crystal & method & work of separation [J/m2] & minimum interfacial distance [Å] & potential step due to the interface dipole [eV] \\
\hline
Pnnm RuP2(010) on P63/mmc BN(0001) & r²SCAN+rVV10 & 0.340 & 3.42 & 0.334 \\